compound; case; functional; remark; shortest Co-O distance (center to ligand) [Å]; longest Co-O distance (center to ligand) [Å]; shortest Co-C distance (center to ligand) [Å]; longest Co-C distance (center to ligand) [Å]; smallest C4H6-Co-O angle [degrees]; largest C4H6-Co-O angle [degrees]
gaseous Co(acac)(C4H6)⁻; quartet, anion of: (acetylacetonato)(butadiene)cobalt; ωB97X-D3(BJ); a ground state's spin is unsure; 2.069; 2.075; 2.098; 2.360; 112; 159